First-principles data

Q: What does r²SCAN+rVV10 give for HgBiRbTe<sub>3</sub> in Cmcm?
A: The calculated least direct gap is 0.86 eV and the calculated band gap with spin-orbit coupling is 0.25 eV.

Q: What does DFT (r2SCAN) give for LaPrCu<sub>2</sub>O<sub>2</sub>S<sub>2</sub> in P4mm, tetragonal?
A: The electron mass (in the ab plane) is 0.44 m_e and the electron mass (along c) is 3.3 m_e.